Computed values

compound	case	functional	remark	0/-1 CTL relative to the Si0.25Ge0.75 VBM [eV]	-3/-4 CTL relative to the Si0.25Ge0.75 VBM [eV]
a Ge vacancy near the interface of SiO2 on relaxed Si0.25Ge0.75(001)	4.7 Å into the Si0.25Ge0.75 from interface 2, at a site bonded to 3 Ge + 1 Si	DFT (r2SCAN)	one site in one model; one charge is only metastable; includes a wider rearrangement of the stack; not converged with the cell's size; the same calculation in HSE06 missed its lab check	-0.01	0.91